Computed values

Within PBEsol on r2SCAN geometries, glide on (0001) with slip vector 1/3[2-1-10] in hexagonal carborundum (P63mc) (shuffle set of the 4H polytype, 3% compression perpendicular to the slip plane, energies including the work done against the constant applied stress) (remark: not checked against measurements) is found to have a unstable stacking fault energy (relaxed only along the normal) of 4005 mJ/m².